DFT results

* Zn and Hf co-doped wurtzite GaN (8.33% and 8.33% of cation sites, respectively), (0001) thin film under +2% biaxial strain, one quasirandom Ga40Zn4Hf4N48 supercell, monodomain state: r2SCAN+rVV10 clamped-ion piezoelectric constant e33 -0.81 C/m², internal-strain part of the piezoelectric constant e33 2.33 C/m², clamped-ion elastic constant C33 403 GPa
* polar orthorhombic (Pca21) ZrO2 with Sc on 12.5% of the cation sites and compensating vacancies on 3.12% of the O sites, (001) film at -2% biaxial strain, one quasi-random Zr28Sc4O62 cell, single domain, axis 1 the long one and 3 along the polarization as counted from fluorite: r2SCAN+rVV10 (remark: the polar phase is strongly distorted) clamped-ion piezoelectric constant e33 0.52 C/m², internal-strain part of the piezoelectric constant e33 1.54 C/m², clamped-ion elastic constant C33 470 GPa